Simulation summary

With r2SCAN on HSE06 geometries, we obtain for an Al substitutional on Zr neighboring interstitial H in hafnium zirconium oxide (HfZrO4) (Pc) (polar orthorhombic phase, Hf and Zr in alternate (001) planes, charge -1, spin 1/2, about C1 symmetry, nucleus: Zr with 7 O at 2.09 to 2.48 Å, with the most spin) (remark: this charge is never the stable one) an atomic spin population (Voronoi partitioning) of 0.424 electrons.
With RPBE//r2SCAN+rVV10, we obtain for the reaction 1/2 Cl2(g) → Cl(surface) on initially bare Si0.5Ge0.5(100)-p(2×2) with buckled dimers after adsorption of 4.9 Cl per nm² (1.23 nm² cell) (remark: r2SCAN+rVV10 missed its lab check on metals; one random arrangement of the alloy) a mean reaction energy between zero coverage and this coverage of -2.05 eV and a mean energy change of the reaction on going from 3.3 nm⁻² to this coverage of -1.84 eV.
Calculations on the gas-phase adduct of Sc(OH)2Cl with H2O preceding protonolysis to Sc(OH)3 and HCl (singlet) with ωB97X-D3(BJ) yield an entropy with respect to the infinitely separated reactants (298 K, 1 bar) of -125.6 J/(mol K) and a net Hirshfeld charge on the first reactant moiety of -0.24 e.
With RPBE+D4, we obtain for Cu at the coincidence interface between Rh(111) and bilayer graphene (one solute atom per 0.81 nm², matched at 13:16 surface cells, rotated by 13.9°, graphene strained by -1.6% and -1.6%) (remark: not checked against measurements; an idealized interface, with no sites tried inside the graphene; its dispersion energy is unsure; its electronic state is unsure) a segregation energy at the most stable site, relative to a substitutional site in bulk Rh (negative = favorable segregation) of -0.46 eV.
Calculations on vacancy-mediated migration of Ti in tungsten carbide (WC) (P-6m2) (on W's site, paired with a vacancy of W) with DFT (r2SCAN) yield a q_Bader(Ti) at the transition state of 1.69 e, a μ(Ti) at the transition state of 0 μ_B, a defect relaxation volume in the saddle-point configuration of 0.7 Å^3, a shortest Ti-C interatomic distance at the saddle point of 2.18 Å and a shortest Ti-W interatomic distance at the saddle point of 2.82 Å.
With HSE06-D3(BJ)//r2SCAN+rVV10, we obtain for the etch step COF2(g) → COF (on 1 Ge) + F (on 1 Ge) (COF2 breaking its C-F bond) on pristine Ge(100) in the p(2×2) asymmetric-dimer structure (1.28 nm² cell) (remark: not checked against measurements; the adsorbed state is a chemically bound adduct; the path starts from an adduct) an energy change on adsorption of the intact reactant (negative if bound) of -0.34 eV.
Calculations on a single Ga-for-Ni substitution 5.0 Å under the mixed Ni–Si termination of NiSi(010) (axes b < a < c) with rev-vdW-DF2 yield a Ga z-coordinate relative to the top atoms of the clean slab (positive towards vacuum) of -4.92 Å, a Ga offset from the lattice site of 0.09 Å, a r(Ga–nearest Si) of 2.44 Å, a r(Ga–nearest Ni) of 2.59 Å, a QTAIM charge of Ga of 0.18 e and a largest atomic displacement in the host lattice of 0.23 Å.
With HSE06//r2SCAN+rVV10, we obtain for the removal of one surface atom as AlCl3(g) on surface of amorphous Al2O3, initially clean, with HCl adsorbed at an areal density of 5.4 nm⁻² (1.11 nm² cell) (remark: not checked against measurements; a rebuilt layer, which a real surface needn't reach; an upper bound; one patch of a glass that a learned potential made) a lowest removal energy found among the sites, with any ligands supplied by the surface of 2.95 eV.
With RPBE on r2SCAN geometries, we obtain for amorphous Ta4N5 with one added Pt atom (relaxed from the largest voids, mean over sites) (remark: not checked against measurements; a learned potential made the glass; an estimate, as the glass settled further at some sites) an E_sol (ref. bulk Pt) of 0.44 eV.
With rev-vdW-DF2, we obtain for an ordered monolayer of the carboxylic acid C19H38O2 (R-COOH → RCOO* + H*, R = octadecyl, H* on a surface anion) on clean hexagonal La2O3(0001) (2.99 molecules per nm², 2 per cell) (remark: this kind of calculation missed its lab check; includes a rearrangement of the surface) a film thickness from the topmost atom of the uncoated substrate to the topmost atom of the monolayer, ignoring hydrogen of 13.9 Å.
With r2SCAN+rVV10, we obtain for a surface Hf atom (bonded to 6 O, and to F of the adsorbate; 1.0 Å below the adsorbate-free surface's top heavy atom) beside reacted ClF3 (split into ClF (on O) and 2 × F (on Hf)) on HfO2(001) (monoclinic, clean surface) (coverage 0.95 per nm²) (remark: the surface is metastable, as it has a lower form; other products may be lower) a minimum bond distance r_min(Hf–O) of 2.02 Å, a largest bonded Hf–O distance of 2.59 Å and a distance from surface Hf to the bonded F atom of the adsorbate of 2.16 Å.
Calculations on a Ga atom (bonded to 4 O at 1.81 to 1.90 Å) (the 3rd highest in coupling of 3 such) in non-crystalline In–Ga–Zn oxide with [In]:[Ga]:[Zn] = 1:4:1 (defect-free, quenched sample 6) with LAK on r2SCAN geometries (remark: such values missed their lab check; a learned potential made the glass; the sign means little, as η is near 1) yield a ⁷¹Ga quadrupolar coupling constant C_Q of -16.7 MHz.
Calculations on the band of the symmetric Hf-N stretch of N bonded to two C and Hf (one mode per cell) at the reacting site after the step O-H* + Hf(NMe2)4 → O-Hf(NMe2)3* + HNMe2 on hydroxylated MgO(111) with 13.1 bridging OH groups per nm² (0.9 nm² cell) with rev-vdW-DF2 (remark: such values missed their lab check in r2SCAN+rVV10; the product may have lower forms; less sure, as it couples to atoms that were held) yield a harmonic normal-mode frequency of 502 cm-1.
Calculations on N vacancy close to the GaN(1-100)/SiO2 interface (1.7 Å into the GaN from interface 1, at a site bonded to 4 Ga) with TASK (remark: one site in one model; one charge is only metastable; the defect moves or rebonds away from this site; the same calculation in HSE06 missed its lab check) yield a (+1/0) charge transition level above the VBM of GaN of 3.62 eV.
Calculations on a Zn atom (bonded to 4 O at 1.94 to 2.07 Å) (the lower in coupling of 2 such) in amorphous InZnO_x (In/Zn = 1/3) (defect-free, quenched sample 5) with r2SCAN with semicore states (remark: such values missed their lab check; a learned potential made the glass) yield a QCC C_Q for Zn-67 of -16.4 MHz.
With r2SCAN molecular dynamics, we obtain for the recoil ejection of H from the surface of molybdenum (110) (clean starting surface, added hydrogen coverage 7.2 nm⁻²) (kick along the outward normal to the H atom, which has 3 H-Mo bonds to the surface and is outermost, 0.84 nm² cell at 0 K, one trajectory after a recoil of 3.318 eV) a peak magnitude of the restoring force acting on the H recoil of 2.02 eV/Å, an outward normal displacement of H at peak force of 0.98 Å, a θ_exit (from the surface normal, as the H comes clear) of 18 degrees, an E∥ of H as it clears the surface of 0.02 eV, a total kinetic energy of the slab atoms at the moment the H comes clear of 0.01 eV and a maximum atomic displacement in the slab as the H atom clears the surface of 0.04 Å.